DFT results

amorphous InZnO_x (In/Zn = 1/5), In atom (with a share of the trapped electrons; neighbours O at 2.05, 2.11 and 2.18 Å; nearest metal Zn at 2.73 Å; 1.8 Å from the defect) at an O vacancy (charge 0; the missing O was bonded to 1 In and 3 Zn; nearest metals Zn at 1.7 Å, In at 1.8 Å, Zn at 2.1 Å, Zn at 2.2 Å and Zn at 3.2 Å); DFT-r2SCAN (remark: such values missed their lab check, which had only other elements; a learned potential made the glass; includes a lasting rearrangement of the glass); quadrupole coupling C_Q of ¹¹⁵In 269 MHz; field-gradient asymmetry η 0.44
amorphous multicomponent oxide with In, Ga and Zn cations in a mole ratio of 4:1:1, In atom (bonded to 6 O; 3.60 Å from the defect) at an O vacancy (charge +2; the missing O was bonded to 4 In; nearest metals In at 2.2 Å, In at 2.5 Å, In at 2.5 Å, In at 2.6 Å and In at 3.1 Å); DFT-r2SCAN (remark: such values missed their lab check, which had only other elements; a learned potential made the glass; the sign means little, as η is near 1); quadrupole coupling C_Q of ¹¹⁵In -141 MHz; field-gradient asymmetry η 0.91
amorphous InZnO_x (In/Zn = 2/1), In atom (bonded to 5 O; 3.22 Å from the defect) at an O vacancy with one H 2.8 Å away (charge -1; as H on metal; the missing O was bonded to 3 In; the metals nearest to the vacant site are In at 1.4 Å, Zn at 2.0 Å, Zn at 2.4 Å, In at 2.5 Å and Zn at 3.2 Å); LAK on r2SCAN geometries (remark: such values missed their lab check, which had only other elements; a learned potential made the glass; the structure isn't a minimum in HSE06; it may ionize in a larger cell; metals trap two of the electrons, and in HSE06 such forms are almost never as stable as charge +1); quadrupole coupling C_Q of ¹¹⁵In -156 MHz
In2O3 in the amorphous phase, In atom (neighbours O at 2.13, 2.16, 2.16, 2.21 and 2.22 Å; H at 1.89 Å; nearest metal In at 3.01 Å; 1.89 Å from the defect) at two interstitial H from a split H2 (charge 0; as one H on metal and a hydroxyl; the metals nearest to either H are In at 1.9 Å, In at 2.1 Å, In at 2.6 Å, In at 2.6 Å and In at 3.1 Å); HSE06 on r2SCAN geometries (remark: such values missed their lab check, which had only other elements; a learned potential made the glass; includes a lasting rearrangement of the glass); quadrupole coupling C_Q of ¹¹⁵In -149 MHz; field-gradient asymmetry η 0.30
amorphous In-Zn oxide (In:Zn = 5:1), In atom (bonded to 6 O; 3.78 Å from the defect) at an O vacancy (charge 0; the missing O was bonded to 4 In; nearest metals In at 1.9 Å, In at 1.9 Å, In at 2.3 Å, In at 2.4 Å and In at 3.8 Å); LAK on r2SCAN geometries (remark: such values missed their lab check, which had only other elements; a learned potential made the glass; it may ionize in a larger cell; the sign means little, as η is near 1); quadrupole coupling C_Q of ¹¹⁵In -153 MHz
amorphous InGaO_x (In/Ga = 3/1), In atom (bonded to 6 O; 3.74 Å from the defect) at interstitial H (charge -1; as H on metal; nearest metals In at 1.7 Å, In at 2.1 Å, In at 2.9 Å, Ga at 3.0 Å and In at 3.6 Å); DFT-r2SCAN (remark: such values missed their lab check, which had only other elements; a learned potential made the glass; usually not the lowest form at this charge; includes a lasting rearrangement of the glass); quadrupole coupling C_Q of ¹¹⁵In -241 MHz; field-gradient asymmetry η 0.74
amorphous In-Ga-Zn oxide (In:Ga:Zn = 1:4:1), In atom (bonded to 6 O; 2.63 Å from the defect) at interstitial H (charge +1; as a hydroxyl; nearest metals Zn at 2.5 Å, Ga at 2.6 Å, In at 2.6 Å, Ga at 2.8 Å and Ga at 2.8 Å); DFT-r2SCAN (remark: such values missed their lab check, which had only other elements; a learned potential made the glass; includes a lasting rearrangement of the glass); quadrupole coupling C_Q of ¹¹⁵In 358 MHz; field-gradient asymmetry η 0.89
amorphous In-Ga-Zn oxide (In:Ga:Zn = 1:1:2), In atom (bonded to 6 O; to 5 O without the defect; 3.43 Å from the defect) at an O vacancy (charge +2; the missing O was bonded to 4 In; nearest metals In at 2.3 Å, In at 2.4 Å, In at 2.4 Å, Zn at 2.8 Å and In at 3.3 Å); HSE06 on r2SCAN geometries (remark: such values missed their lab check, which had only other elements; a learned potential made the glass; includes a lasting rearrangement of the glass; the sign means little, as η is near 1); quadrupole coupling C_Q of ¹¹⁵In 271 MHz
amorphous multicomponent oxide with In, Ga and Zn cations in a mole ratio of 3:1:2, In atom (bonded to 6 O; 3.90 Å from the defect) at an O vacancy holding one H (charge +1; as H on metal; the missing O was bonded to 3 In and 1 Ga; nearest metals Ga at 1.9 Å, In at 2.2 Å, In at 2.3 Å, In at 2.7 Å and Zn at 3.0 Å); LAK on r2SCAN geometries (remark: such values missed their lab check, which had only other elements; a learned potential made the glass); quadrupole coupling C_Q of ¹¹⁵In -307 MHz
amorphous InZnO_x (In/Zn = 1/2), In atom (bonded to 6 O; to 7 O without the defect; 2.45 Å from the defect) at interstitial H (charge +1; as a hydroxyl; nearest metals Zn at 2.3 Å, Zn at 2.4 Å, In at 2.5 Å, Zn at 2.5 Å and Zn at 2.6 Å); HSE06 on r2SCAN geometries (remark: such values missed their lab check, which had only other elements; a learned potential made the glass); quadrupole coupling C_Q of ¹¹⁵In -148 MHz
amorphous In-Ga-Zn oxide (In:Ga:Zn = 2:1:3), In atom (neighbours O at 2.08, 2.25, 2.26, 2.27 and 2.29 Å; H at 1.97 Å; nearest metal Zn at 2.91 Å; 1.97 Å from the defect) at an O vacancy holding one H (charge -1; as H on metal; the missing O was bonded to 3 In and 1 Zn; nearest metals In at 2.0 Å, In at 2.1 Å, Zn at 2.4 Å, Zn at 3.2 Å and Zn at 3.2 Å); LAK on r2SCAN geometries (remark: such values missed their lab check, which had only other elements; a learned potential made the glass; it may ionize in a larger cell; metals trap two of the electrons, and in HSE06 such forms are almost never as stable as charge +1; includes a lasting rearrangement of the glass); quadrupole coupling C_Q of ¹¹⁵In -147 MHz; field-gradient asymmetry η 0.30
amorphous multicomponent oxide with In, Ga and Zn cations in a mole ratio of 5:1:6, In atom (with a share of the trapped electrons; neighbours O at 2.08, 2.17, 2.23 and 2.39 Å; nearest metal In at 2.96 Å; 3.98 Å from the defect) at an O vacancy holding one H (charge -1; as H on metal; the missing O was bonded to 4 Zn; nearest metals Zn at 1.8 Å, Zn at 1.9 Å, Zn at 2.1 Å, Zn at 2.1 Å and Ga at 3.5 Å); LAK on r2SCAN geometries (remark: such values missed their lab check, which had only other elements; a learned potential made the glass; it may ionize in a larger cell; metals trap two of the electrons, and in HSE06 such forms are almost never as stable as charge +1); quadrupole coupling C_Q of ¹¹⁵In -289 MHz; field-gradient asymmetry η 0.29
InGaZnO4 in the amorphous phase, In atom (bonded to 5 O; 3.84 Å from the defect) at an O vacancy with one H 2.3 Å away (charge -1; as H on metal; the missing O was bonded to 1 In and 2 Ga; the metals nearest to the vacant site are Ga at 1.5 Å, Zn at 1.6 Å, Zn at 2.3 Å, Ga at 2.5 Å and Ga at 3.0 Å); LAK on r2SCAN geometries (remark: such values missed their lab check, which had only other elements; a learned potential made the glass; metals trap two of the electrons, and in HSE06 such forms are almost never as stable as charge +1; the sign means little, as η is near 1); quadrupole coupling C_Q of ¹¹⁵In -129 MHz
amorphous multicomponent oxide with In, Ga and Zn cations in a mole ratio of 1:3:6, In atom (bonded to 6 O; 3.37 Å from the defect) at interstitial H (charge +1; as a hydroxyl; nearest metals Ga at 2.4 Å, Ga at 2.5 Å, Zn at 2.8 Å, In at 3.4 Å and Zn at 3.5 Å); DFT-r2SCAN (remark: such values missed their lab check, which had only other elements; a learned potential made the glass); quadrupole coupling C_Q of ¹¹⁵In 105 MHz; field-gradient asymmetry η 0.65
amorphous In-Ga-Zn oxide (In:Ga:Zn = 3:2:1), In atom (bonded to 5 O at 2.10 to 2.39 Å), defect-free, quenched sample 8; LAK on r2SCAN geometries (remark: such values missed their lab check, which had only other elements; a learned potential made the glass); quadrupole coupling C_Q of ¹¹⁵In 157 MHz
amorphous InGaO_x (In/Ga = 1/1), In atom (bonded to 5 O; 3.60 Å from the defect) at an O vacancy holding one H (charge -1; as H on metal; the missing O was bonded to 1 In and 3 Ga; nearest metals In at 1.5 Å, Ga at 1.7 Å, Ga at 2.1 Å, Ga at 2.7 Å and Ga at 3.0 Å); LAK on r2SCAN geometries (remark: such values missed their lab check, which had only other elements; a learned potential made the glass; metals trap two of the electrons, and in HSE06 such forms are almost never as stable as charge +1; includes a lasting rearrangement of the glass); quadrupole coupling C_Q of ¹¹⁵In 346 MHz